Computed values

According to PBE0-D3(BJ)//ωB97X-D3(BJ), gaseous Rh(thd)(CO) (name: carbonyl(2,2,6,6-tetramethyl-3,5-heptanedionato)rhodium) (remark: not checked against measurements) has a vertical ionisation energy (VIE) of 7.40 eV, an adiabatic ionisation potential (AIP) of 7.28 eV, a vertical electron affinity (VEA) of 1.11 eV, an adiabatic electron affinity (AEA) of 1.57 eV and a vertical detachment energy of the anion of 2.19 eV.

According to LAK on r2SCAN geometries, N-doped SiGe (F-43m, 6.25% of Si sites substituted, 1.5×10²¹ cm⁻³) (ordered alloy, periodic dopants in charge state q = 0, undoped lattice parameters from r2SCAN, w/o SOC) (remark: not checked against measurements) has a CB velocity ratio (doped/undoped, corrected for zone folding, at the EF expected for 1 e⁻ per dopant) of 0.86, a spectral weight retained by the unfolded CB at the energy that one electron per dopant would fill it to of 66 %, a projection of the conduction band onto N atoms at the Fermi energy for one electron per dopant atom of 9.0 % and a fraction of the conduction band on the replaced host atom prior to doping, at the filling level for one electron per dopant of 3.0 %.